## CaMn<sub>2</sub>NP (space group #63)
r²SCAN-L results
density of states within about 0.2 eV of the Fermi energy: 0.547 states/eV per atom
spin polarisation near the Fermi level: -23.60 %
largest on-site spin moment: 1.323 μB

## TiMnGaC (space group #187)
r2SCAN results
density of states within about 0.2 eV of the Fermi energy: 0.535 states/eV per atom
spin polarisation near the Fermi level: -33.88 %
largest on-site spin moment: 1.939 μB

## Zr<sub>4</sub>CrFe<sub>3</sub> (space group #123)
PBEsol results
density of states within about 0.2 eV of the Fermi energy: 0.718 states/eV per atom
spin polarisation near the Fermi level: -36.58 %
largest on-site spin moment: 1.354 μB

## WB4 (space group Immm)
WC results
density of states within about 0.2 eV of the Fermi energy: 0.083 states/eV per atom